Zn5CdTe6 [P31m] was studied in rMS-RPBEl, where its volume equals 30.0 Å^3/atom.